Simulation summary

Crystal  Space group  Theory  Remark  Mixing enthalpy with respect to Pm Ga3AlP3As and Pm Ga3AlN3As [meV/atom]
Ga3AlP2NAs  Pm  r²SCAN0  doubtful: it includes the strain energy of another functional's geometry  124.7